Computed values

Formula; Space group; Case; Functional; Ionization energy [eV]
(01-15) delafossite CuFeO2 surface; R-3m; terminated by half a layer of Cu over O, from the bulk band edges; r2SCAN+U; 4.98
(11-3) CdZnS2 surface; Cm; terminated by CdZnS2 over CdZnS2, from the bulk band edges; r²SCAN; 6.32
(10-14) MgCdSeS surface; R3m; terminated by Mg over S, from the bulk band edges; r2SCAN+rVV10; 5.49
(010) thortveitite-type Sc2Ge2O7 surface; C2/m; terminated by Sc over 2 O, from the bulk band edges; HSE; 8.18
(001) SrW2O6 surface; C2/m; terminated by half a layer of Sr over 3 O, from the bulk band edges; HSE; 2.70
Cs2KMoF6; Fm-3m; (110) surface, ending in 2 F over Cs2KMoF2, from the bulk band edges; HSE; 4.97
(010) MnHfSb2O8 surface; Cmmm; terminated by 2 O over MnHfSb2O4, from the bulk band edges; r2SCAN+U; 6.44
(110) tetragonal perovskite SrHfO3 surface; -; terminated by O over Hf2O2, from the bulk band edges; HSE; 6.65
(110) Bi2Pt2O7 pyrochlore surface; -; terminated by 2 O over BiPt, from the bulk band edges; r²SCAN; 5.22
CdGa4Sb4S; R3m; (01-120) surface, ending in CdS over Ga4Sb4, from the bulk band edges; r2SCAN+rVV10; 4.66
U(P2S6)2; I41/a; (100) surface, ending in PS over S, from the bulk band edges; HSE; 7.03
(110) Rb2B12H12 surface; Fm-3; terminated by H (out of B2H3) over 2 H, B, B2H2 (out of B2H3) and B2H, from the bulk band edges; HSE; 8.08
SrZn2F6; P-31m; (10-11) surface, ending in F over F and Zn, from the bulk band edges; HSE; 9.49
(001) leiteite ZnAs2O4 surface; -; terminated by O over As2O, from the bulk band edges; r2SCAN+rVV10; 6.16
BeSnSb2; I-42d; (101) surface, ending in Sn over Sb, from the bulk band edges; HSE; 4.54
InGeSbO6; P42nm; (110) surface, ending in 2 O over O, from the bulk band edges; r²SCAN; 8.03